First-principles data

r2SCAN gives Mg substituting for Al at the Σ5 (310)[001] symmetric tilt grain boundary in CsCl-type NiAl (1.29 solute atoms per nm²) (remark: not checked against measurements) a segregation energy relative to the equivalent site in bulk NiAl (negative if bound), most stable site of -0.38 eV.